DFT results

Task: estimate the DFT (r2SCAN) result for Zn$_{2}$GeSiAs$_{4}$ [I$\bar{4}$2m] (calculated at 300 K).
Answer: median free path (heat carriers) 240 nm, median speed (heat carriers) 2.6 km/s and median lifetime (heat carriers) 85 ps